Calculated properties

compound & symmetry & system & method & remark & result \\
\hline
C$_{10}$H$_{20}$MgO$_{12}$ & P-1, No. 2 & at p = 0.5 GPa & LDA & doubtful & hole conductivity effective mass (directional harmonic mean) 4.091 mₑ \\
CdF$_{4}$H$_{2}$ & C2/m, No. 12 & at p = 7.5 GPa & LDA & doubtful & hole conductivity effective mass (directional harmonic mean) 2.518 mₑ \\
C$_{12}$H$_{18}$Cd$_{2}$Cl$_{4}$N$_{6}$Se$_{2}$ & P-1, No. 2 & - & HSE06+D3(BJ) & doubtful & hole conductivity effective mass (directional harmonic mean) 2.687 mₑ \\
C$_{10}$H$_{10}$F$_{6}$IN$_{2}$P & C2/m, No. 12 & - & LDA & doubtful & hole conductivity effective mass (directional harmonic mean) 1.741 mₑ \\
FGeH$_{5}$Rb$_{2}$ & I4mm, No. 107 & - & LDA & - & hole conductivity effective mass (directional harmonic mean) 0.920 mₑ \\
SiH$_{3}$F (monofluorosilane) & P2$_{1}$/c, No. 14 & applied [001]–[010] shear of +0.75% & r2SCAN+D4 & doubtful & hole conductivity effective mass (directional harmonic mean) 2.442 mₑ \\
C$_{10}$H$_{10}$Cl$_{2}$HgN$_{6}$O$_{2}$ & P-1, No. 2 & at p = 1.5 GPa & rVV10 & doubtful & hole conductivity effective mass (directional harmonic mean) 1.635 mₑ \\
AlMnSi & Pnma, No. 62 & - & HSEsol & doubtful & hole conductivity effective mass (directional harmonic mean) 0.999 mₑ \\
Fe$_{2}$MgO$_{9}$Sr$_{3}$ & P-3m1, No. 164 & (0001) biaxial strain, ε = -3% & r2SCAN & - & hole conductivity effective mass (directional harmonic mean) 1.219 mₑ; largest local spin magnetic moment μ$_{spin}$ 2.426 Bohr magnetons; E(ε) − E(0) 23.34 meV per atom; mean in-plane stress (negative in compression) -11.28 GPa \\
AsB$_{2}$P & I-42d, No. 122 & [001] axis strained uniaxially by -0.8% & r2SCAN & - & hole conductivity effective mass (directional harmonic mean) 0.253 mₑ; E(ε) − E(0) 0.788 meV per atom; longitudinal stress in uniaxial tension (+) or compression (−) -2.393 GPa \\
CuAlBr$_{4}$ (cuprous aluminum tetrabromide) & I-4, No. 82 & - & r2SCAN-L & doubtful & hole conductivity effective mass (directional harmonic mean) 3.718 mₑ \\
AlHgNO & Pmma, No. 51 & - & LDA & - & hole conductivity effective mass (directional harmonic mean) 1.149 mₑ \\
thortveitite-type Mg2As2O7 & C2/m & +2% uniaxial strain along [010] & PBEsol & - & hole conductivity effective mass (directional harmonic mean) 1.388 mₑ; median photon energy hν for optical transitions 9.710 eV; E(ε) − E(0) 1.268 meV per atom; longitudinal stress in uniaxial tension (+) or compression (−) 1.853 GPa \\
FeSbSe & P2$_{1}$/c, No. 14 & (001) biaxial strain, ε = +2.4% & PBEsol & - & hole conductivity effective mass (directional harmonic mean) 0.893 mₑ; E(ε) − E(0) 18.06 meV per atom; mean in-plane stress (negative in compression) 6.627 GPa \\
Al$_{6}$Si$_{5}$ & R-3c, No. 167 & [0001] axis strained uniaxially by -1% & LDA & - & hole conductivity effective mass (directional harmonic mean) 0.350 mₑ; E(ε) − E(0) 0.892 meV per atom; longitudinal stress in uniaxial tension (+) or compression (−) -1.518 GPa \\
HgN3 & P21/c & at 1 GPa & optB88-vdW & - & hole conductivity effective mass (directional harmonic mean) 0.766 mₑ \\
GeTe$_{2}$ (germanium ditelluride) & P4$_{1}$2$_{1}$2, No. 92 & - & PBEsol+D3(BJ) & - & hole conductivity effective mass (directional harmonic mean) 0.410 mₑ \\
C$_{14}$H$_{24}$Ge$_{2}$ & C2/m, No. 12 & - & LDA & doubtful & hole conductivity effective mass (directional harmonic mean) 7.135 mₑ \\
PbCa3S4 & Cmmm & - & PBEsol & - & hole conductivity effective mass (directional harmonic mean) 0.646 mₑ \\
K$_{2}$O$_{6}$PoZr & Fm-3m, No. 225 & - & HSE06 & doubtful & hole conductivity effective mass (directional harmonic mean) 1.423 mₑ \\
BaSrSTe & R3m & - & LDA & - & hole conductivity effective mass (directional harmonic mean) 0.446 mₑ; Hill-averaged shear modulus G$_{H}$ 25.87 GPa; E$_{Hill}$ 65.15 GPa; elastic constant C$_{11}$ 76.35 GPa; elastic constant C$_{12}$ 24.86 GPa \\
C4H12Si & Pnma & - & rVV10 & - & hole conductivity effective mass (directional harmonic mean) 2.084 mₑ \\
C$_{24}$H$_{16}$ & P2$_{1}$, No. 4 & at p = 4 GPa & rVV10 & doubtful & hole conductivity effective mass (directional harmonic mean) 1.727 mₑ \\
C$_{2}$H$_{7}$N$_{3}$O$_{2}$ & P-1, No. 2 & - & r2SCAN+D3(BJ) & doubtful & hole conductivity effective mass (directional harmonic mean) 3.453 mₑ \\